At the r²SCAN level, the P-4m2 phase of Si₃Ge with nitrogen substituted for 1.56% of its germanium atoms (1.9×10²⁰ dopants per cm³) (ordered alloy, periodic array of neutral dopants, at the undoped r2SCAN lattice, site symmetry m, no spin-orbit coupling) (remark: not checked against measurements; another form is close in energy, and other methods may prefer it) shows a fraction of the conduction band edge state on nitrogen of 1.9 % and a difference in conduction band edge energy between spin channels (minority minus majority) of -0.084 eV.